First-principles data

- RbCa2Au4 [Immm], (001) surface plane: r²SCAN work function 1.64 eV
- Ta2NbW4Re2 [I4/mmm], (110) surface plane: r²SCAN work function 4.78 eV
- Pt4Ge [Cmmm], (111) surface: r²SCAN work function 5.18 eV
- MnPd15S16 [C2/m], (20-1) surface plane: r²SCAN work function 5.21 eV
- Mo2P [Pnma], (100) surface: r²SCAN work function 4.59 eV
- Au5Bi2Sb4 [C2/c], (134) surface plane: r²SCAN+D4 work function 4.49 eV
- Ac3GeSe2 [Immm], (010) surface plane: r²SCAN work function 2.39 eV
- Nb2Fe2CoSi [Cmcm], (001) surface plane: r²SCAN work function 4.07 eV
- ScAsS [P4/nmm], (101) surface: r²SCAN work function 5.20 eV
- AgCdZnTe3 [P-3m1], (10-18) surface: r²SCAN+rVV10 work function 5.19 eV
- Sc2ZrO [Cmmm], (130) surface plane: r²SCAN work function 3.90 eV
- AlB2-type MgB2 [P6/mmm], (10-13) surface: r²SCAN+rVV10 work function 4.47 eV